Calculated properties

Calculations on interstitial Cl in rhombohedral BaTiO3 (R3m) with r2SCAN (remark: this charge state isn't settled) yield a Bader charge of the Cl atom in charge state +4 of 0.85 e.